DFT results

Within RPBE//rev-vdW-DF2, the reaction Cu(hfac)(vtms)* → Cu(vtms)* + hfac* on Al-terminated θ-CuAl2(001) (hfac: hexafluoroacetylacetonate, vtms: vinyltrimethylsilane, SiC5H12) (remark: the barrier may be too low, as DFT didn't follow the whole path; it probably has a faster way to split) is found to have an activation energy (Ea) relative to the adsorbed reactant state of 0.09 eV and an Ea,app (from the gas-phase reactant) of -1.15 eV.
One Cl2 molecule in amorphous hydrogenated silicon carbonitride (a-SiCN:H) containing 39 at.% hydrogen (Si₃₆N₂₂C₂₈H₅₄ model) was studied in r2SCAN on r2SCAN+rVV10 geometries (remark: not checked against measurements; the glass is a bond-switching model; for the intact gas, which may also react with the glass; in some cells the gas is partly an ion, which semilocal DFT favours), where its E(host + gas) − E(host) − E(free gas) at the most stable site (median of 5 cells) equals -0.04 eV.
An O atom (bonded to 1 In, 1 Ga and 2 Zn; 2.81 Å from the defect) at interstitial H (charge -1; as H on metal; nearest metals Zn at 1.7 Å, In at 1.8 Å, Zn at 2.6 Å, Zn at 3.1 Å and Ga at 3.2 Å) in amorphous In-Ga-Zn oxide (In:Ga:Zn = 5:1:3) was studied in LAK on r2SCAN geometries (remark: such values missed their lab check; a learned potential made the glass; usually not the lowest form at this charge), where its nuclear quadrupole coupling constant C_Q of ¹⁷O equals -2.51 MHz.
monoclinic hafnium tetrafluoride [C2/c] was studied in rev-vdW-DF2 (remark: not checked against measurements; has imaginary modes), where its heat of formation equals -3.8 eV/atom. In the lab, it shows a formation enthalpy of -461.4 kcal/mol (monoclinic, 298 K).
Within r2SCAN, the silicon adatom on the mixed rhodium–silicon termination of MnP-type RhSi(010) (ideal truncation of the bulk crystal) (remark: this method missed its lab check on pure metals' adatoms) is found to have a diffusion barrier Em along [100] of 1.03 eV, a ΔEf + ΔEm for diffusive transport along [100], stoichiometric crystal at 300 °C of 1.38 eV, a hopping barrier across [100] of 1.17 eV and an effective diffusion barrier across [100], formation energy plus migration barrier, stoichiometric crystal at 300 °C of 1.52 eV.
Within DD-RSH-CAM, Auᵢ in polar orthorhombic zirconia (remark: a lower state may be missing; spin-orbit coupling matters here, and is left out; the carriers may be the host's own; less sure for a partly filled d or f shell; the guest may have taken a host atom's site; this method missed its lab check) is found to have a (+1/-1) defect level above the top of the valence band of 4.10 eV and a (+1/-1) defect level below the bottom of the conduction band of 2.36 eV.
H2 adsorbed on Cu₂O(100) slab with 5.6 bridge-bonded OH per nm² (native Cu oxide model) (surface cell area 1.43 nm²) was studied in r2SCAN+rVV10 (remark: not checked against measurements), where its ΔE_ads for the molecularly adsorbed state (negative = stable) equals -0.09 eV.
the Al atom adsorbed on Al-terminated D022-Al₃Hf(001) (topmost atoms moved to the most favorable positions found, as-cut periodicity retained) was studied in r2SCAN (remark: not checked against measurements), where its effective formation energy, measured from the perfectly stoichiometric bulk crystal at 300 °C equals 0.32 eV.
Within scalar-relativistic LDA, an isolated pair of neutral Sc and Sn atoms (lowest electronic state found, relative to the separate atoms) (remark: not checked against measurements) is found to have a pair interaction energy at an interatomic distance of 1.2 Å of 70.72 eV, a pair interaction energy at an interatomic distance of 1.3 Å of 47.01 eV, a pair interaction energy at an interatomic distance of 1.4 Å of 30.96 eV, a pair interaction energy at an interatomic distance of 1.5 Å of 19.85 eV, a pair interaction energy at an interatomic distance of 1.6 Å of 12.43 eV and a pair interaction energy at an interatomic distance of 1.8 Å of 4.054 eV.
Within PBEsol + Landauer transport, solute C at the asymmetric Σ75 (3 4̄ 0)/(2 1̄1 10) interface between two CsCl-type RuAl grains misoriented by 52.2° (lowest configuration found in the search, areal density 4.5 solute atoms/nm²) (remark: the same calculation in r2SCAN missed its lab check on pure metals' clean boundaries; the solute changed the boundary's structure; a lower structure may exist) is found to have a solute contribution to the specific grain boundary resistance of 0.56 fΩ m², an ASR (area-specific resistance) of 1.83 fΩ m², an average probability that an electron coming from the (3 4̄ 0) grain is reflected of 71.4 %, an average probability that an electron coming from the (2 1̄1 10) grain is reflected of 71.5 % and a G/A (Landauer) of 0.3894 ×10¹⁵ S/m².
An O atom (bonded to 1 In, 1 Ga and 1 Zn; 3.99 Å from the defect) at interstitial H (charge +1; as a hydroxyl; nearest metals In at 2.6 Å, Ga at 2.6 Å, In at 2.6 Å, Ga at 2.6 Å and In at 2.9 Å) in amorphous In-Ga-Zn oxide (In:Ga:Zn = 2:1:1) was studied in HSE06 on r2SCAN geometries (remark: such values missed their lab check; a learned potential made the glass; includes a lasting rearrangement of the glass; the sign means little, as η is near 1), where its nuclear quadrupole coupling constant C_Q of ¹⁷O equals -5.44 MHz.
Within PBE0-D3(BJ)//ωB97X-D3(BJ), the gas-phase dissociative ionization e⁻ + YBr2(NH2) → YBr2⁺ + NH2 + 2 e⁻ (remark: not checked against measurements) is found to have a thermodynamic energy threshold E_thr at 0 K of 10.76 eV.